{"formula": "PbGeTi2O6", "sg": "P4/mmm", "xc": "DFT-LDA", "remark": "doubtful", "electron band mass [m₀]": 0.61}
{"formula": "aluminium phosphate (AlPO4)", "sg": "I-4", "xc": "GGA-PBEsol", "ΔH_f [eV per atom]": -2.73, "observed": "AlPO4 (phase not stated): formation enthalpy -1733.8 kJ/mol (single crystal, 298 K)"}